First-principles data

## B at a subsurface interstitial site of the Al/Co-terminated CoAl(110) surface, 1.5 B atoms/nm², most stable site up to 2.15 Å deep
rev-vdW-DF2 results
remark: run without spin, though it may be magnetic; a host atom moved far off its site
largest displacement of a host atom: 1.29 Å
strain energy of the host lattice: 1.99 eV

## the transition state for diffusion of S into the Si-terminated C54-TiSi2(111) surface, axes a < b < c, 1.5 S atoms/nm², between its most stable site up to 2.15 Å deep and that 2.15 to 4.3 Å deep
rev-vdW-DF2 results
remark: the clean surface is partly reconstructed; the saddle leads to a state with a displaced host atom
largest displacement of a host atom: 1.06 Å
strain energy of the host lattice: 3.54 eV

## F at a subsurface interstitial site of the Co/Si-terminated CoSi(100) surface, the most weakly bound atom of an adsorbed layer of 5.1 F atoms/nm² (4 per cell), with the others left on the surface, most stable site 2.15 to 4.3 Å deep
rev-vdW-DF2 results
remark: metastable, as a structure with a displaced host atom lies lower
largest displacement of a host atom (in the cell, from all its F atoms together): 0.92 Å
strain energy of the host lattice (in the cell, from all its F atoms together): 2.53 eV

## subsurface interstitial O under the Sc-terminated ScSi(010) surface, axes c < a < b, 1.7 O atoms/nm², most stable site 2.15 to 4.3 Å deep
rev-vdW-DF2 results
remark: run without spin, though it may be magnetic
largest displacement of a host atom: 0.22 Å
strain energy of the host lattice: 0.53 eV

## atomic N on the ferromagnetic Co(0001) surface, the most weakly bound atom of an adsorbed layer of 10.5 N atoms/nm² (5 per cell), with the others left on the surface, most stable site
rev-vdW-DF2 results
largest displacement of a host atom (in the cell, from all its N atoms together): 0.27 Å
strain energy of the host lattice (in the cell, from all its N atoms together): 0.70 eV

## W(100) with subsurface interstitial Si, 1.2 Si atoms/nm², most stable site 2.15 to 4.3 Å deep
rev-vdW-DF2 results
remark: metastable, as a structure with a displaced host atom lies over 1 eV lower
largest displacement of a host atom: 0.58 Å
strain energy of the host lattice: 5.49 eV

## N adsorbed on Mo(111), the most weakly bound atom of an adsorbed layer of 9.7 N atoms/nm² (5 per cell), with the others left on the surface, most stable site
rev-vdW-DF2 results
remark: the layer reconstructs the surface, and other reconstructions may be lower
largest displacement of a host atom (in the cell, from all its N atoms together): 1.41 Å
strain energy of the host lattice (in the cell, from all its N atoms together): 4.91 eV

## B adsorbed on Rh(110), 1.6 B atoms/nm², most stable site
rev-vdW-DF2 results
largest displacement of a host atom: 0.11 Å
strain energy of the host lattice: 0.22 eV